Computed values

When Al4CoCa2Ge2 in I4/mmm is calculated with r2SCAN meta-GGA, the stiffness coefficient c11 is 155 GPa, the stiffness coefficient c12 is 50.9 GPa, the stiffness coefficient c13 is 36.7 GPa, the stiffness coefficient c33 is 123 GPa, the stiffness coefficient c44 is 49.7 GPa and the stiffness coefficient c66 is 68.9 GPa.
When cuprous iodide in P4/nmm is calculated with r²SCAN+rVV10 shifted to the HSE06 gap, the direct absorption edge (α = 1 μm⁻¹) is 2.98 eV, the theoretical absorption onset energy minus bandgap is 0.07 eV, the direct absorption edge (α = 10 μm⁻¹) is 3.97 eV, the 589 nm absorption coefficient due to k-conserving transitions is 0.00 per μm and the η_max of an ideal 0.5 μm thick solar cell (direct transitions only) is 4.5 %.
We ran r²SCAN+rVV10 on CsCuTeBr6 in C2 and found that its effective electron mass at 7° to the [10−1] direction is 2.6 m0, its effective electron mass at 3° to the [101] direction is 9.2 m0 and its conduction-band effective mass along b is 28 m0.
We ran r2SCAN meta-GGA on MoNbZr in Imma and found that its unscreened free-electron (Drude) plasma energy is 4.57 eV, its minimum principal-axis bare plasma energy ħω_p,min is 4.29 eV, its lowest bulk plasmon energy is 10.26 eV, its quasi-static Q_LSPR (−ε1/ε2) at 633 nm is 0.04, its total solar absorptance of an opaque surface is 35 % and its daylight transmittance of a 10 nm film is 12 %.
We ran r²SCAN+rVV10 on HgRbSbSe3 in P21/c and found that its density-of-states mass of conduction electrons is 0.36 m0, its CB effective density of states at 300 K is 5.3e+18 cm^-3, its gap to the next-higher conduction band is 0.65 eV, its hole mass is 0.84 m0, its density-of-states mass md* for holes is 1.2 m0 and its effective valence band density of states (300 K) is 3.4e+19 cm^-3.
We ran r2SCAN meta-GGA on ZrCoSn in F-43m and found that its interband imaginary permittivity ε″ at 0.5 eV is 15, its interband imaginary permittivity ε″ at 0.75 eV is 13, its interband imaginary permittivity ε″ at 1 eV is 8.4, its interband imaginary permittivity ε″ at 1.25 eV is 9.3, its interband imaginary permittivity ε″ at 1.5 eV is 9.4 and its interband imaginary permittivity ε″ at 2 eV is 16.
We ran r2SCAN meta-GGA on NaBaZrF7 in Pnma and found that its nearest-neighbour bond length d(Zr–F) is 2.06 Å, its nearest-neighbour bond length d(Na–F) is 2.39 Å and its nearest-neighbour bond length d(Ba–F) is 2.72 Å.
We ran HSE06 hybrid DFT on DyNaRb2F6 in Fm-3m (remark: 4f levels left out) and found that its theoretical energy band gap is 8.8 eV.